First-principles data

| Crystal | Symmetry | Method | Remark | Result | observed |
|---|---|---|---|---|---|
| Cr<sub>3</sub>Sb<sub>5</sub>O<sub>16</sub> | Cc | r²SCAN+U | - | density 6.23 g/cm^3; formation energy ΔE<sub>cp</sub> relative to the most competing phases 17 meV per atom | - |
| Ba<sub>2</sub>BiAlO<sub>6</sub> | P6<sub>3</sub>mc | r²SCAN | no self-trapped carrier was found | energy gain on self-trapping of an excess electron 0.00 eV | - |
| MgHfO3 | R-3 | r²SCAN | - | density 7.29 g/cm^3; formation energy ΔE<sub>cp</sub> relative to the most competing phases 60 meV per atom; cohesive energy E<sub>c</sub> 6.76 eV atom⁻¹ | - |
| Ca<sub>3</sub>N<sub>2</sub> | Ia-3 | r²SCAN | - | density 2.66 g/cm^3; formation energy ΔE<sub>cp</sub> relative to the most competing phases -63 meV per atom; cohesive energy E<sub>c</sub> 4.13 eV atom⁻¹ | density = 2.54 g/cm³ (cubic) |